unsupported 12-cation-layer (011) slab cleaved from ferroelectric o-ZrO2 (Pca21), P ∥ c, F⁻(ads) on the P+ face and substitutional F_O on the P− face, 1 of each per 38 Å² cell | one-shot HSE06 on r2SCAN+rVV10 orbitals and geometries (remark: not checked against measurements; the bare film is only metastable) | energy of reaction of HF with the clean slab to give surface charges and H2O, per charge pair (negative if downhill): -4.507 eV | shift in bulk-based ionization potential from the bare-slab value (averaged over both surfaces): 1.03 eV
a free-standing (110) film of 6 cation layers cut from tetragonal (P42/nmc) HfO2, indexed on a 3.6 × 3.6 × 5.2 Å cell, with 1 NH3 taken up on each face per 26 Å² cell | LDA on r2SCAN+rVV10 geometries (remark: not checked against measurements; it may have no barrier to the lower form; the bare film was held to its symmetry; only metastable) | total-energy change on adsorption per NH3 added to the pristine slab (negative if stabilizing): -1.845 eV
unsupported 4-cation-layer (101) slab cleaved from ferroelectric o-Hf0.5Zr0.5O2 (Pca21), polar axis: c, ordering: alternate Hf and Zr planes, cell area: 37 Å², adsorbed per face: 3 H2O/cell, positive-to-negative face transfer: 1 H⁺/cell | r2SCAN+rVV10 (remark: not checked against measurements; the bare film is only metastable) | E_ads(H2O) per cell vs. the bare slab (negative = favourable): -10.013 eV